Computed values

When the reaction SiHCl3(g) + H* → SiHCl2* + HCl(g) (exchange with a surface group; the two bonds swap partners) at a surface Si atom that is rebonded to a step on H-covered Si(001)-2×1 with rebonded SB steps (4.73 nm² cell) is calculated with transition-state theory on ωB97M-V//r2SCAN+rVV10 with a CCSD(T) cluster correction (remark: not checked against measurements), the log10 of the rate in s⁻¹ per unoccupied site for gas-phase reactant at 1 Torr crossing the barrier at 400 °C is -11.1, the log10 of the rate in s⁻¹ per unoccupied site for gas-phase reactant at 1 Torr crossing the barrier at 600 °C is -7.9, the log10 of the rate in s⁻¹ per unoccupied site for gas-phase reactant at 1 Torr crossing the barrier at 800 °C is -5.9, the log10 of the rate in s⁻¹ per unoccupied site for gas-phase reactant at 1 Torr crossing the barrier at 1000 °C is -4.5, the log10(k/s⁻¹) from the adsorbed state at 400 °C is -2.8 and the log10(k/s⁻¹) from the adsorbed state at 600 °C is 0.8.
We ran transition-state theory on HSE06-D3(BJ)//r2SCAN+rVV10 with a ωB97M-V cluster correction on the etch step (*O)2SiF2 + FNO(g) → (*O)SiF3 + *ONO (FNO breaking the Si-O back bond; once the site has reacted with 1 HF) on amorphous SiO2 with a surface OH concentration of 4.1 × 10¹⁴ cm⁻² (at the Si that starts bonded to F at 1.57, F at 1.58, O at 1.60 and O at 1.61 Å, whose 1.61 Å bond breaks, 1.45 nm² cell) (remark: r2SCAN+rVV10 missed its lab check on barriers; a lower path may exist; one patch of a glass that a learned potential made; one site of one small amorphous model; the surface is metastable, as it has a lower form) and found that its log10 of the forward rate per vacant site (s⁻¹) from the gas at a reactant partial pressure of 1 Torr and 25 °C is -0.6, its log10 of the forward rate per vacant site (s⁻¹) from the gas at a reactant partial pressure of 1 Torr and 250 °C is 0.2, its log10 of the forward rate per vacant site (s⁻¹) from the gas at a reactant partial pressure of 1 Torr and 600 °C is 0.9, its log10(k/s⁻¹) for barrier crossing from the adsorbed state at 25 °C is 3.4, its log10(k/s⁻¹) for barrier crossing from the adsorbed state at 250 °C is 6.8 and its log10(k/s⁻¹) for barrier crossing from the adsorbed state at 600 °C is 8.6.